{"compound": "LiLaSTe", "space_group": "#156", "method": "MACE-MPA-0 (machine-learned potential)", "arithmetic mean of the Voigt and Reuss shear moduli [GPa]": 14.45, "VRH Young's modulus [GPa]": 37.92, "C11 [GPa]": 66.85, "C12 [GPa]": 24.19, "C13 [GPa]": 19.18, "C33 [GPa]": 49.05}
{"compound": "WIn2SbO8", "space_group": "#65", "method": "SevenNet-0 (machine-learned potential)", "arithmetic mean of the Voigt and Reuss shear moduli [GPa]": 68.04, "VRH Young's modulus [GPa]": 180.9, "Poisson's ratio (Hill)": 0.330, "polycrystalline longitudinal elastic wave velocity vl [km/s]": 6.093, "transverse sound velocity vt of the polycrystalline aggregate [km/s]": 3.072, "elastic Debye temperature θD [K]": 439.2}
{"compound": "Ti2SiO", "space_group": "#160", "method": "MACE-MPA-0 (machine-learned potential)", "remark": "doubtful: it relaxed to a cell whose proportions differ from the given one's by over 8%", "arithmetic mean of the Voigt and Reuss shear moduli [GPa]": 53.86, "VRH Young's modulus [GPa]": 147.0, "C11 [GPa]": 259.3, "C12 [GPa]": 146.0, "C13 [GPa]": 140.8, "C33 [GPa]": 256.6}
{"compound": "K2AlH5", "space_group": "#123", "method": "PET-OMAD-S (machine-learned potential)", "arithmetic mean of the Voigt and Reuss shear moduli [GPa]": 15.07, "VRH Young's modulus [GPa]": 35.88, "C11 [GPa]": 39.42, "C12 [GPa]": 1.00, "C13 [GPa]": 9.61, "C33 [GPa]": 62.21}
{"compound": "MgCd2S2Se", "space_group": "#119", "method": "r2SCAN meta-GGA", "arithmetic mean of the Voigt and Reuss shear moduli [GPa]": 17.31, "VRH Young's modulus [GPa]": 47.21, "C11 [GPa]": 87.70, "C12 [GPa]": 35.92, "C13 [GPa]": 51.10}
{"compound": "Mg5OSe4", "space_group": "#119", "method": "MACE-MPA-0+D3(BJ) (machine-learned potential)", "arithmetic mean of the Voigt and Reuss shear moduli [GPa]": 21.22, "VRH Young's modulus [GPa]": 56.25, "C11 [GPa]": 96.83, "C12 [GPa]": 41.08, "C13 [GPa]": 38.39, "C33 [GPa]": 64.72}
{"compound": "Mg2LaBiO6", "space_group": "#148", "method": "SevenNet-l3i5 (machine-learned potential)", "arithmetic mean of the Voigt and Reuss shear moduli [GPa]": 59.48, "VRH Young's modulus [GPa]": 152.4, "C11 [GPa]": 202.4, "C12 [GPa]": 84.10, "C13 [GPa]": 68.69, "C33 [GPa]": 198.4}
{"compound": "ordered Ba0.75Sr0.25O2", "space_group": "#71", "method": "MACE-MPA-0+D3(BJ) (machine-learned potential)", "arithmetic mean of the Voigt and Reuss shear moduli [GPa]": 32.02, "VRH Young's modulus [GPa]": 85.46, "highest Γ-point phonon frequency of the simulation cell [cm⁻¹]": 922.1, "Poisson's ratio (Hill)": 0.334, "polycrystalline longitudinal elastic wave velocity vl [km/s]": 4.944, "transverse sound velocity vt of the polycrystalline aggregate [km/s]": 2.466}
{"compound": "NbRuNiAl", "space_group": "#99", "method": "MACE-MPA-0 (machine-learned potential)", "arithmetic mean of the Voigt and Reuss shear moduli [GPa]": 58.75, "VRH Young's modulus [GPa]": 160.1, "C11 [GPa]": 290.3, "C12 [GPa]": 123.4, "C13 [GPa]": 175.4, "C33 [GPa]": 214.7}
{"compound": "BAlN2", "space_group": "#160", "method": "DFT (PBEsol)", "arithmetic mean of the Voigt and Reuss shear moduli [GPa]": 144.7, "VRH Young's modulus [GPa]": 365.3, "C11 [GPa]": 451.2, "C12 [GPa]": 174.9, "C13 [GPa]": 95.96}
{"compound": "Ag9Cu", "space_group": "#123", "method": "PET-OMat-S (machine-learned potential)", "arithmetic mean of the Voigt and Reuss shear moduli [GPa]": 22.08, "VRH Young's modulus [GPa]": 61.23, "C11 [GPa]": 124.4, "C12 [GPa]": 59.38, "C13 [GPa]": 84.82, "C33 [GPa]": 101.7}
{"compound": "TaTiCN", "space_group": "Pmn21", "method": "MACE-MPA-0 (machine-learned potential)", "arithmetic mean of the Voigt and Reuss shear moduli [GPa]": 164.4, "VRH Young's modulus [GPa]": 414.5, "Poisson's ratio (Hill)": 0.261, "polycrystalline longitudinal elastic wave velocity vl [km/s]": 7.026, "transverse sound velocity vt of the polycrystalline aggregate [km/s]": 3.997, "elastic Debye temperature θD [K]": 608.3}